Computed values

At the GGA-PBEsol level, Al₈N₂P₄SbAs [Fmm2, No. 42] (under uniaxial strain of +4.5% in the [001] direction, other dimensions fixed) shows a DOS within ~0.4 eV of E_F of 0.086 states/eV per atom, an elastic strain energy of 12.30 meV atom⁻¹ and an axial stress under uniaxial loading (tensile positive) of 4.725 GPa.
According to LDA, C6H8N2Te2 [P21/c] (at 4.5 GPa) has a DOS within ~0.4 eV of E_F of 0.095 states/eV per atom.
According to MS1, Ag₈Al₂P [C2/m, No. 12] has a DOS within ~0.4 eV of E_F of 0.305 states/eV per atom.
According to r²SCAN+rVV10, InBi₄Se₇ [P-3m1, No. 164] ((0001) biaxial strain, ε = -1%) (remark: doubtful: the average over energy may be far from the value at the Fermi level itself, and can even change the other way) has a DOS within ~0.4 eV of E_F of 0.232 states/eV per atom.
At the LDA (VWN) level, Hf₂CoAl₃ [P6₃/mmc, No. 194] shows a DOS within ~0.4 eV of E_F of 0.960 states/eV per atom and a largest atomic spin magnetic moment of 0.000 μ_B.
At the r²SCAN+SOC level, W2O5 [C2/c] (-2% biaxial strain in the (001) plane) shows a DOS within ~0.4 eV of E_F of 0.326 states/eV per atom.
According to HSE, HfTiSn₄Al₆ [I-42m, No. 121] has a DOS within ~0.4 eV of E_F of 0.306 states/eV per atom.
According to HISS, Hf₃V₄N₇ [C2/m, No. 12] has a DOS within ~0.4 eV of E_F of 0.127 states/eV per atom.
At the MS0 level, Pd₃Te₈ [R-3, No. 148] shows a DOS within ~0.4 eV of E_F of 0.484 states/eV per atom.
According to GGA-PBEsol, Au₃AlSbBi [P2₁/m, No. 11] has a DOS within ~0.4 eV of E_F of 0.376 states/eV per atom.
According to GGA-PBEsol, Sc3UCo6Ge2 [P3m1] (+2% biaxial strain in the (0001) plane) has a DOS within ~0.4 eV of E_F of 1.061 states/eV per atom, an elastic strain energy of 9.345 meV atom⁻¹ and a half-trace of the in-plane stress tensor (compression negative) of 5.211 GPa.
At the vdW-DF-C09 level, CaAs [P-62m, No. 189] (+0.5% axial strain in the [0001] direction) shows a DOS within ~0.4 eV of E_F of 0.127 states/eV per atom.
At the GGA-PBEsol level, Y₈InSb₃Te₄ [R-3m, No. 166] shows a DOS within ~0.4 eV of E_F of 0.361 states/eV per atom.
According to TM, copper cadmium tin selenide (Cu₂CdSnSe₄) [Amm2, No. 38] has a DOS within ~0.4 eV of E_F of 0.307 states/eV per atom.
According to GGA-PBEsol, Rh₄Ni₃PtGe₄ [P-43m, No. 215] (under an applied pressure of 6 GPa) has a DOS within ~0.4 eV of E_F of 0.439 states/eV per atom.
According to r²SCAN, Cu₂SnBi [P-3m1, No. 164] (ordered, space group P-3m1, 50% unlike pairs) has a DOS within ~0.4 eV of E_F of 0.370 states/eV per atom.
According to r²SCAN+SOC, W₃Se₄ [P6₃/m, No. 176] (remark: doubtful: the average over energy may be far from the value at the Fermi level itself, and can even change the other way) has a DOS within ~0.4 eV of E_F of 0.509 states/eV per atom.
According to GGA-PBEsol, Ni8In [I4/mmm] (no spin) has a DOS within ~0.4 eV of E_F of 1.996 states/eV per atom and an energy with respect to the ferromagnetically initialized state of 12.28 meV per Ni atom.
At the WC level, Mn₂Ge [P6₃/mmc, No. 194] (FM) shows a DOS within ~0.4 eV of E_F of 0.956 states/eV per atom, a spin polarization near the Fermi level of -11.12 % and a largest atomic spin magnetic moment of 2.088 μ_B.
At the r²SCAN level, Zr₅NbC₅ [C2/m, No. 12] (-0.75% axial strain in the [001] direction) shows a DOS within ~0.4 eV of E_F of 0.315 states/eV per atom, an elastic strain energy of 0.891 meV atom⁻¹ and an axial stress under uniaxial loading (tensile positive) of -2.741 GPa.
At the vdW-DF-cx level, ZrMo₂SnTe₈ [P2/m, No. 10] (under an applied pressure of 4 GPa) shows a DOS within ~0.4 eV of E_F of 0.641 states/eV per atom.
According to r²SCAN, WAlO₄ [Cmmm, No. 65] has a DOS within ~0.4 eV of E_F of 0.131 states/eV per atom and a ΔE relative to the P21/c configuration of -98.65 meV atom⁻¹.
According to AM05, LiZrPdGa [P-43m, No. 215] has a DOS within ~0.4 eV of E_F of 0.284 states/eV per atom.
According to MN15-L, CaSn₂Zn₃O₆ [P4mm, No. 99] has a DOS within ~0.4 eV of E_F of 0.057 states/eV per atom.